Task: estimate the HSE06 on r2SCAN geometries result for an O atom (bonded to 3 Ga; 3.89 Å from the defect) at interstitial H (charge +1; as a hydroxyl; nearest metals Ga at 2.5 Å, Ga at 2.5 Å, Ga at 2.8 Å, Ga at 2.9 Å and Ga at 3.2 Å) in amorphous Ga2O3 (remark: such values missed their lab check; a learned potential made the glass; includes a lasting rearrangement of the glass).
Answer: ¹⁷O NMR quadrupolar coupling parameter C_Q 4.53 MHz

Q: What does r2SCAN+rVV10//rev-vdW-DF2 give for dissociation of adsorbed SiClI into SiI* and Cl* on Si-terminated Mo5Si3(110) (remark: not checked against measurements)?
A: The ΔE_rxn (species adsorbed separately) is -0.42 eV.

Task: estimate the LAK on r2SCAN geometries result for a Zn atom (bonded to 5 O; to 4 O without the defect; 2.35 Å from the defect) at interstitial H (charge -1; as a hydroxyl; nearest metals Zn at 2.4 Å, Zn at 2.4 Å, Zn at 2.4 Å, Ga at 2.6 Å and In at 2.7 Å) in amorphous In-Ga-Zn oxide (In:Ga:Zn = 1:3:2) (remark: such values missed their lab check; a learned potential made the glass; metals trap two of the electrons, and in HSE06 such forms are almost never as stable as charge +1; includes a lasting rearrangement of the glass).
Answer: C_Q (e²qQ/h) of ⁶⁷Zn -21.5 MHz

Q: What does DFT-r2SCAN give for S on N's site next to Si on Al's site in wurtzite AlN (space group P63mc) (in its lowest form at each charge) (remark: not checked against measurements)?
A: The Ω_rel at q = 0 is 13.5 Å3, the strain derivative of the formation energy in charge state 0 under tensile biaxial strain in the (001) plane is -211 meV/%, the dE_f/dε for uniaxial stress ∥ [100] (ε > 0 in tension, q = 0, min. over orientations) is -95 meV/% and the rate of change of the formation energy with uniaxial-stress tensile strain along [100], q = 0, highest value over orientations is -36 meV/%.

Task: estimate the PBE0-D3(BJ)/SMD//B3LYP-D4 result for Nb–O bond cleavage in NbO(OH)2-ONbO(OH)2 (a cluster model of Nb2O5) by HF together with H3O⁺ in aqueous solution (3 further explicit waters, etchant at 1 mol/L, its parts already together, a path on which the metal first binds the new group) (remark: this method missed its lab check; a structure keeps a stray imaginary mode; includes the metal's uptake of water; the metal may hold too few waters; forms with a further bridge, which can be much lower, were left out).
Answer: ΔG of the reactant complex vs. separated reactants (25 °C) -20.4 kJ/mol

Q: What does CCSD(T)//ωB97X-D3(BJ) give for the gas-phase ion-pair formation e⁻ + GaF3(NHMe2) → GaF2(NHMe2)⁺ + F⁻ + e⁻ (remark: not checked against measurements)?
A: The thermochemical threshold at 0 K is 9.23 eV.

Task: estimate the DFT-HSE06 result for Sn(La) in A-type lanthanum(III) oxide (charge -2, spin 1/2, about C1 symmetry, nucleus: O with 1 Sn at 2.31 Å and 3 La at 2.31 to 2.45 Å, 2.31 Å from the atom with the most spin, mean of 2 alike) (remark: this charge is never the stable one).
Answer: spin-up minus spin-down p occupation in the atom's PAW sphere 0.045 electrons

Q: What does DFT-r2SCAN give for an O atom (bonded to 3 Zn; 3.07 Å from the defect) at interstitial H (charge +1; as a hydroxyl; nearest metals Zn at 2.4 Å, Zn at 2.4 Å, Zn at 2.5 Å, In at 2.7 Å and Zn at 2.7 Å) in amorphous indium-zinc oxide (1:5 In:Zn) (remark: not checked against measurements; a learned potential made the glass; without the cell's charged background, about 0.2 eV higher per unit of positive charge; with the core hole its sign may differ)?
A: The initial-state O 1s binding energy relative to the average for oxygen in the defect-free film is -0.30 eV and the ΔE_B(O 1s, initial state) with respect to the same site in the defect-free cell is 0.39 eV.

Q: What does DFT-PBEsol give for Ga,V-codoped polar orthorhombic HfO2 (Pca2₁) with 9.38% Ga and 9.38% V on the cation sites (stress-free, one quasi-random Hf26Ga3V3O64 cell, single domain, axis 1 the long one and 3 along the polarization as counted from fluorite) (remark: not checked against measurements; functionals disagree widely)?
A: The d33,f of a substrate-clamped film along the c axis is -4.16 pm/V.

Task: estimate the ωB97M-V/SMD//B3LYP-D4 result for the aqueous Zr(OH)3-OZr(OH)3 + F⁻ reaction (Zr–O cleavage, ZrO2 cluster model) (1 further explicit water, etchant at 1 mol/L, a path on which the metal first binds the new group) (remark: this method missed its lab check; includes the metal's uptake of water; the metal may hold too few waters; with so few waters the separated reactants lie too high, so the etchant seems too reactive; forms with a further bridge, which can be much lower, were left out).
Answer: ΔG of the reactant complex vs. separated reactants (25 °C) -31.6 kJ/mol, Gibbs energy of activation Δ‡G for TS1 measured from the isolated reactants (formation of the Zr-F bond, 25 °C) -20.5 kJ/mol, Gibbs free energy of the first intermediate (bond intact, new non-water ligand on the metal) relative to the separated reactants at 25 °C -93.1 kJ/mol, ΔG‡(TS2, H transfer) measured from the separated reactants at 25 °C -32.9 kJ/mol, ΔG(separated reactants → Int2) at 25 °C, with the bond still intact and a new ligand other than water on the metal -88.4 kJ/mol and relative Gibbs energy of TS3 (Zr-O scission, 25 °C, separated reactants = 0) -31.8 kJ/mol

Task: estimate the PBE0-D3(BJ)/SMD//B3LYP-D4 result for Si-O bond breaking by H2O in the water-solvated Si(OH)2F-OSi(OH)3 cluster model of SiO2 (1 further explicit water, in pure water, an alternative to the lowest path found, associative path) (remark: this method missed its lab check).
Answer: Gibbs free energy barrier at 25 °C (largest rise from the reactants or any preceding minimum) 80.1 kJ/mol

Q: What does DD-PBE0 on HSE06 geometries give for the S(P)–O(P) center in zinc-blende indium monophosphide (charge +1, spin 1/2, about Cs symmetry, nucleus: S with 4 In at 2.63 to 2.72 Å, part of the defect, 2.72 Å from the atom with the most spin) (remark: this charge is never the stable one)?
A: The ³³S nuclear quadrupole coupling constant is 2.57 MHz and the atomic spin population (Voronoi partitioning) is 0.028 electrons.